Calculations on As substituting for Si at the coincidence NiSi₂–TiN interface (Si-terminated NiSi₂(111), Ti-terminated TiN(111)) (substituting on the most open Si site, one solute atom per 0.88 nm², matched at 7:12 surface cells, rotated by 10.9°, TiN strained by -2.8% and -2.8%) with r2SCAN (remark: not checked against measurements; an idealized interface, with no sites tried inside the TiN) yield a segregation energy from substitutional solution in the NiSi₂ bulk (negative when the solute is bound) of -0.75 eV.
Calculations on Co_Ni at the Σ11 (113)[11̄0] symmetric tilt grain boundary in CaF2-type NiSi₂ (one solute atom per 0.72 nm²) with PBEsol (remark: not checked against measurements) yield a lowest segregation energy, referenced to a substitutional site in bulk NiSi₂ (negative values favour segregation) of 0.19 eV.